Computed values

1. Zn7Be5Si6O24 in P1: hybrid DFT (HSE06) theoretical band gap 5.71 eV
2. Sc3B in Cmcm, orthorhombic: DFT (r2SCAN) formation energy -0.23 eV/atom